Calculated properties

crystal & space group & system & theory & remark & result \\
\hline
a parallel bilayer of InSe in AbbA AbbA stacking & - & at +2% biaxial strain, sites lettered from the bottom, anions in capitals & LDA & not checked against measurements & energy relative to AbbA BccB stacking 94.10 meV per unit cell; interlayer spacing between the facing atomic planes 3.713 Å \\
acetic acid adsorbed on amorphous InGaZnO4 with 6.9 OH per nm² & - & coverage 0.86 per nm², intact & r2SCAN+rVV10 & not checked against measurements; one small patch, and a learned potential made the glass; the surface is metastable, as it has a lower form & adsorption energy (negative if bound) -1.39 eV \\
the reactant complex of the gas-phase abstraction Ni(tmeda)Cl2 + CH3 → Ni(CH3N(CH2)CH2CH2N(CH3)CH3)Cl2 + CH4 & - & doublet; tmeda: tetramethylethylenediamine & PW6B95-D3(BJ)//ωB97X-D3(BJ) & not checked against measurements; spin-contaminated & enthalpy at 298 K relative to the separated reactants -63.1 kJ/mol \\
SiBrCl_ads → SiCl_ads + Br_ads on silicon-terminated Mo3Si(110) & - & - & harmonic transition-state theory on r2SCAN+rVV10//rev-vdW-DF2 & the same calculation in rev-vdW-DF2 missed its lab check on barriers & log10 of the forward rate constant in s⁻¹ (200 °C) 9.4; log10 of the forward rate constant in s⁻¹ (300 °C) 10.0; log10 of the forward rate constant in s⁻¹ (400 °C) 10.4; log10 of the backward rate constant in s⁻¹ (300 °C, per site at unit coverages) 8.8 \\
Br atom loss from gaseous VOBr to form VO & - & - & PBE0-D3(BJ)//ωB97X-D3(BJ) & not checked against measurements & bond dissociation energy at 0 K 3.70 eV \\
the gas-phase ligand exchange Ta(CH3)3Cl2 + Si2H6 → TaH(CH3)2Cl2 + CH3SiH2SiH3 & - & - & transition-state theory with Eckart tunneling on PBE0-D3(BJ)//ωB97X-D3(BJ) & not checked against measurements & log10 of the rate constant in cm³ molecule⁻¹ s⁻¹ (100 °C, high-pressure limit) -30.1; log10 of the rate constant in cm³ molecule⁻¹ s⁻¹ (200 °C, high-pressure limit) -26.9; log10 of the rate constant in cm³ molecule⁻¹ s⁻¹ (300 °C, high-pressure limit) -24.8; log10 of the rate constant in cm³ molecule⁻¹ s⁻¹ (400 °C, high-pressure limit) -23.3 \\
Ru (0001), bare & - & reaction HfCl4 → HfCl3* + Cl* at a full inhibitor layer of trimethoxy(propyl)silane (bound by Si(nPr)(OMe)3 → SiC6H15O3* + ½ H2; 1.9 per nm²), less one molecule per cell,, 1.57 nm² cell, gas at 10 Pa & transition-state theory on optB88-vdW//r2SCAN+rVV10 & not checked against measurements; with estimated vibrations & Arrhenius activation energy of the reaction from the adsorbed state (250 °C) 0.38 eV; log10 of the rate constant of the reaction from the adsorbed state in s⁻¹ (250 °C) 9.5; log10 of the reverse rate constant in s⁻¹ (250 °C) 12.2; log10 of the forward rate per site in s⁻¹, ignoring the reverse reaction (250 °C) 4.1 \\
indium arsenide & F-43m, cubic & hexagonal stacking inclusion, four layers thick, on (111), both faces together & HSE06 on r2SCAN geometries & the cell has little or no gap & step in an electron's potential energy across the fault (going towards the cation face) 0.053 eV \\
one Cr atom on free-standing monolayer 1H-MoS2 with two S vacancies, one in each face and as close as they can be & - & where it lands, in a periodic sheet of 79 atoms & HSE06+rVV10 on r2SCAN+rVV10 geometries & - & highest filled level relative to the vacuum (on the atom's side) -5.59 eV; lowest empty level relative to the vacuum (on the atom's side) -4.39 eV \\
(2×1)-reconstructed Si(100) with each dimer capped by one OH and one H (OH groups all on the same side of the row) & - & HfCl4 adsorbed, 1.18 nm² cell & optB88-vdW//r2SCAN+rVV10 & not checked against measurements & molecular adsorption energy (negative if bound) -1.22 eV \\
pristine NiAl(110) & - & C atom (bonded to 2 H, C and Ga; C-C 1.52 Å, C-Ga 1.99 Å) of intact adsorbed GaEt3, coverage 1.08 per nm² & r2SCAN ΔSCF on r2SCAN+rVV10 geometries & its lab check passed, but had no case like this; at best metastable, as a reacted form is lower & core-level C 1s binding energy (from the Fermi level, calibrated to one measured line) 283.49 eV \\
amorphous In-Ga-Zn oxide (In:Ga:Zn = 1:3:2) & - & Zn atom (neighbours O at 1.94, 1.94, 1.98 and 2.07 Å; nearest metal Ga at 2.97 Å; 2.38 Å from the defect) at interstitial H (charge +1; as a hydroxyl; nearest metals Zn at 2.4 Å, Zn at 2.5 Å, In at 2.6 Å, Zn at 2.7 Å and Zn at 3.0 Å) & LAK on r2SCAN geometries & such values missed their lab check; a learned potential made the glass & quadrupole coupling C_Q of ⁶⁷Zn -18.6 MHz; field-gradient asymmetry η 0.77 \\
Rh_3/α-cristobalite SiO2(101) with 4.9 single Si–OH groups per nm² & - & lowest heaped or upright form & r2SCAN+rVV10 & - & shortest Rh-Rh distance within the cluster 2.34 Å; shortest distance to a surface O atom 2.25 Å; net Bader charge on the cluster 0.09 e; net Hirshfeld spin moment on the cluster 2.9 μB; adhesion energy against the free cluster frozen in this shape (positive if bound) 1.82 eV \\
the gas-phase dissociative ionization e⁻ + CoCl3 → CoCl2 + Cl⁺ + 2 e⁻ & - & - & r2SCAN-D4//ωB97X-D3(BJ) & not checked against measurements & thermochemical threshold energy at 0 K 15.56 eV \\
interstitial metal atom, Ir, in organosilicate low-k dielectric (SiCOH) with [CH3]/[Si] = 2/3 & - & mean over cells' lowest sites & r2SCAN+rVV10 on r2SCAN geometries & not checked against measurements; the glass is a bond-switching model; inside a band & transition level above valence band (+2/+1) -0.44 eV \\
MoO2I2(a) → MoO2I(a) + I(a) on the Mo(110) surface with a preadsorbed oxygen density of 10.7 atoms/nm² & - & 1.12 nm² cell & harmonic transition-state theory on optB88-vdW//rev-vdW-DF2 & the same calculation in rev-vdW-DF2 missed its lab check on clean surfaces' barriers; the layer rearranges into a higher form than its reference, and a lower one may exist; it may split as it lands; the layer has a lower arrangement that the search missed; the barrier may be far too high, as the path may not begin at the reactant's lowest pose; no saddle was found on the path & log10 of the forward rate constant in s⁻¹ (200 °C) 8.7; log10 of the forward rate constant in s⁻¹ (300 °C) 9.6; log10 of the forward rate constant in s⁻¹ (400 °C) 10.2 \\
clean (0001)-oriented α-Al2O3 surface & - & O atom (bonded to H and C; donating an H bond to O) of intact adsorbed hexafluoroacetylacetone (enol), coverage 0.73 per nm² & r2SCAN+rVV10 & at best metastable, as a reacted form is lower; a bond of the surface opens & bond length O-H 0.99 Å; bond length O-C 1.33 Å; hydrogen-bond length from H to its acceptor (donated to O) 1.69 Å; height above the adsorbate-free surface's top heavy atom 3.5 Å \\
pentatungsten trisilicide & I4/mcm, tetragonal & V_{Si}, the 8h Si site & RPBE + defect scattering theory & not checked against measurements; spin-orbit coupling would change it & residual resistivity in the dilute limit (averaged over directions) 25.3 μΩ cm per at.% \\
dissociation of rearranged NiHCl⁺ into NiH⁺ and Cl in the gas phase & - & - & ωB97M-V//ωB97X-D3(BJ) & not checked against measurements & dissociation energy at 0 K 3.83 eV \\
magnesium oxide & Fm-3m, cubic & P_{O}, net spin 2 μB at charge +1 and 1 μB at charge 0 & HISS & such values missed their lab check & vertical emission energy if radiative (electron capture at charge +1) 3.94 eV; vertical photoionization energy (electron release from charge 0) 6.23 eV; vertical emission energy if radiative (hole capture at charge 0) 1.58 eV; vertical photoionization energy (hole release from charge +1) 3.87 eV \\
the gas-phase reaction Si(NEtMe)4 + HF → SiF(NEtMe)3 + HNEtMe & - & - & ωB97M(2)//PBE0-D3(BJ) & not checked against measurements & reaction enthalpy at 298 K -89.8 kJ/mol \\
carbon & Fd-3m, cubic & Mn_{i}, in the lowest form on its migration path & r²SCAN & this method missed its lab check & lowest principal value of the elastic dipole (positive if it expands the crystal) (charge +1, Fermi level at the valence band top) 28.2 eV; middle principal value of the elastic dipole (positive if it expands the crystal) (charge +1, Fermi level at the valence band top) 51.9 eV; highest principal value of the elastic dipole (positive if it expands the crystal) (charge +1, Fermi level at the valence band top) 51.9 eV \\
the reaction AlH(CH3)2* + TiI4* → AlH(CH3)2I* + TiI3* on Al-terminated γ-TiAl(110) & - & - & RPBE//rev-vdW-DF2 & may include the slab's own magnetism; an adsorbed state has a lower form, perhaps behind a barrier; close to its periodic image, so may depend on the cell's size; only an estimate, as no saddle converged; the top lies below the separated reactants or products & activation barrier from the separately adsorbed reactants -0.64 eV \\
(001) face of bare monoclinic WO3 & - & ordered monolayer of the sulfonic acid C8H18O3S (R-SO3H → RSO3* + H*, R = octyl, H* on a surface anion) & r2SCAN+rVV10 on rev-vdW-DF2 geometries & this kind of calculation missed its lab check; at one density or more, protons moved, so the layer isn't quite the equation's product & packing density with the lowest energy per molecule (out of 1.84 and 3.69) 3.69 molecules/nm² \\
adsorbate-free CoSi2(111) cut to expose an intact Si-Co-Si sandwich layer & - & C atom (bonded to 3 H and C) of intact adsorbed Pt(MeCp)Me3, coverage 0.91 per nm² & RPBE ΔSCF on r2SCAN+rVV10 geometries & its lab check passed, but had no case like this & core-level C 1s binding energy (from the Fermi level, calibrated to one measured line) 285.26 eV \\
clean NiSi(010) (Pnma setting, b the shortest axis) & - & Mo atom (in F5Mo; bonded to 5 F, and to Si and Ni of the surface) of reacted MoF6 (split into F4Mo (on Ni and Si) and 2 × F (on Si)), coverage 0.89 per nm² & r2SCAN ΔSCF on r2SCAN+rVV10 geometries & not checked against measurements; the thin slab distorts; the surface is metastable, as it has a lower form; other products may be lower; less sure for a transition metal in a compound & core-level Mo 3d5/2 binding-energy shift (relative to Mo bonded to 6 F in gaseous MoF6, after adding the adsorbate-free surface's work function) -9.65 eV; initial-state part of the Mo 3d5/2 shift (relative to Mo bonded to 6 F in gaseous MoF6, after adding the adsorbate-free surface's work function) -4.77 eV; final-state (screening) part of the Mo 3d5/2 shift (relative to Mo bonded to 6 F in gaseous MoF6, after adding the adsorbate-free surface's work function) -4.88 eV \\
gas-phase reaction La(OtBu)3 + NH3 → La(NH2)(OtBu)2 + tBuOH & - & - & PBE0-D3(BJ) & - & magnitude of the transition state's imaginary frequency 381 cm-1; N-H distance in the transition state (breaking bond) 1.478 Å; La-O distance in the transition state (breaking bond) 2.484 Å; O-H distance in the transition state (forming bond) 1.103 Å; La-N distance in the transition state (forming bond) 2.478 Å \\
ligand substitution [Hf(OH)2(H2O)6]²⁺ + C6H8O7 ⇄ [Hf(C6H6O7)(H2O)5]²⁺ + 3 H2O in aqueous medium & - & ligand, in any protonation state: citrate & ωB97M-V/SMD//B3LYP-D4 with 12 explicit outer waters & not checked against measurements, and ωB97M-V/SMD's mean absolute error on binding constants is 1.8 log units & log10 of the equilibrium constant at 25 °C 11.5; standard Gibbs energy of reaction at 25 °C -65.7 kJ/mol \\
2×1-reconstructed Ge(001), otherwise H-terminated & - & reaction Si2H5* → SiH* + SiH4(g) (elimination from an adsorbed fragment; the group's SiH3 leaves with one of its own H atoms) at the two atoms of one dimer (Ge-Si2H5 and Ge-H), 2.56 nm² cell & RPBE//r2SCAN+rVV10 & not checked against measurements & activation barrier (from the start of the path) 1.75 eV; reverse barrier (from the adsorbed products) -0.02 eV; overall barrier (largest rise from any state to a later one, desorption included) 1.91 eV \\
(0001) surface of β-Si3N4 bearing 6.0 NH2 and 6.0 NH per square nanometer & - & loss peak (mostly the scissor of NH2 bonded to Si) in the infrared difference spectrum (after less before, reacting groups only, field normal to the surface, 20 cm-1 line width) of the step N-H* + SiMe2(NMe2)2 → N-SiMe(NMe2)2* + CH4, 1.5 nm² cell & r2SCAN+rVV10 & not checked against measurements; the product may have lower forms & infrared intensity lost (per cell, as that of one line of the same height) 56 km/mol \\
first transition state in the aqueous oxidation of the Si-Ge bond of SiH(GeH3)(OH)-GeH3 (a cluster model of SiGe) by H2O2 & - & 3 further explicit waters, etchant at 1 mol/L, multistep oxidation; at this point: Si-O forms and H transfer & ωB97M-V/SMD//B3LYP-D4 & - & Si-Ge Wiberg bond order (bond to the leaving group) 0.91; intrinsic atomic orbital charge on the central Si 0.81 e; intrinsic atomic orbital charge on the leaving Ge 0.16 e; Si-O Wiberg bond order (forming bond) 0.32 \\
hydroxylated m-HfO2(-111) slab with 2.3 singly coordinated and 2.3 bridge-bonded OH groups per nm² of surface & - & surface Hf atom (bonded to 6 O, and to O of the adsorbate; 1.5 Å below the adsorbate-free surface's top heavy atom; one of 2 alike) beside intact adsorbed acetylacetone (enol), coverage 0.76 per nm² & r2SCAN ΔSCF on r2SCAN+rVV10 geometries & its lab check passed, but had no case like this; its calibration, in a metal, may not carry over; at best metastable, as a reacted form is lower; a bond of the surface opens; less sure for a transition metal in a compound & core-level Hf 4f7/2 binding energy (from the vacuum level of the adsorbate-free surface, calibrated to one measured line) 21.35 eV \\